r2SCAN run on tetragonal LaSi2 (I4_1/amd), La_Si–V_Si defect complex (remark: not checked against measurements; uses lower magnetic states in which it wasn't relaxed) finished: saddle-point volume minus initial-state volume for a basal-plane jump = 10.3 Å3, ν* (Vineyard), ⊥ c = 86 THz, magnitude of the imaginary frequency at the saddle point for basal-plane migration = 2.9 THz
r2SCAN run on orthorhombic IrSi (Pnma), silicon self-interstitial (remark: not checked against measurements; the perfect crystal would probably distort at 0 K; a lower path may exist; the crystal distorts easily, so it may depend on the cell) finished: activation volume for migration along the a axis = 6.6 Å3, Vineyard attempt frequency along a = 21 THz, magnitude of the unstable-mode frequency at the saddle point along the a direction = 3.1 THz
r2SCAN run on IrAl (Pm-3m), Ir on Al's site paired with one Al vacancy (remark: not checked against measurements) finished: migration volume ΔVm = 7.3 Å3, magnitude of the imaginary frequency at the saddle point = 5.0 THz
r2SCAN run on hexagonal Al3Y (P6_3/mmc), aluminum vacancy (remark: not checked against measurements) finished: ΔVm (c axis) = 3.6 Å3, Vineyard attempt frequency along c = 5.8 THz, magnitude of the imaginary frequency at the saddle point along c = 4.0 THz
r2SCAN run on cubic RhAl (Pm-3m), rhodium vacancy (remark: not checked against measurements) finished: migration volume ΔVm = 6.4 Å3, Vineyard attempt frequency = 45 THz, magnitude of the imaginary frequency at the saddle point = 4.0 THz
r2SCAN run on orthorhombic CaSi (Cmcm), calcium vacancy (remark: not checked against measurements; uses lower magnetic states in which it wasn't relaxed) finished: activation volume for migration along the a axis = 5.3 Å3, Vineyard attempt frequency along a = 10 THz, magnitude of the unstable-mode frequency at the saddle point along the a direction = 3.1 THz
r2SCAN run on tetragonal Mo5Si3 (I4/mcm), silicon self-interstitial (remark: not checked against measurements) finished: saddle-point volume minus initial-state volume for a basal-plane jump = 4.1 Å3, ν* (Vineyard), ⊥ c = 5.4 THz, magnitude of the imaginary frequency at the saddle point for basal-plane migration = 1.4 THz
r2SCAN run on orthorhombic TiSi (Pnma), V_TiV_Si (remark: not checked against measurements; uses lower magnetic states in which it wasn't relaxed) finished: ΔVm (c axis) = -2.8 Å3, Vineyard attempt frequency along c = 530 THz, magnitude of the imaginary frequency at the saddle point along c = 4.9 THz
r2SCAN run on Ni5Al3 (Cmmm), Ni-Al divacancy, with the a axis shorter than b (remark: not checked against measurements; a lower path may exist) finished: ΔVm (c axis) = 1.8 Å3, Vineyard attempt frequency along c = 9.6 THz, magnitude of the imaginary frequency at the saddle point along c = 4.8 THz
r2SCAN run on orthorhombic YSi (Cmcm), silicon self-interstitial (remark: not checked against measurements; a lower path may exist) finished: activation volume for migration along the a axis = 4.5 Å3, Vineyard attempt frequency along a = 7.6 THz, magnitude of the unstable-mode frequency at the saddle point along the a direction = 3.8 THz
r2SCAN run on orthorhombic NiSi (Pnma), V_NiV_Si (remark: not checked against measurements) finished: activation volume for migration along the a axis = -3.4 Å3, Vineyard attempt frequency along a = 160 THz, magnitude of the unstable-mode frequency at the saddle point along the a direction = 2.8 THz
r2SCAN run on tetragonal Al3Zr (I4/mmm), aluminum self-interstitial, D0_23 structure (remark: not checked against measurements) finished: saddle-point volume minus initial-state volume for a basal-plane jump = -2.6 Å3, ν* (Vineyard), ⊥ c = 10 THz, magnitude of the imaginary frequency at the saddle point for basal-plane migration = 1.7 THz